DFT results

RPBE//rev-vdW-DF2 gives the reaction CH3CH2OH* → CH3CH2O* + H* on Ru(0001) precovered with 1.9 chd per nm² (1.59 nm² cell, chd: 1,3-cyclohexadiene) (remark: the clean surface's cell may differ in width) an E$_{TS}$(covered) − E$_{TS}$(clean), both relative to the gas phase of 0.10 eV.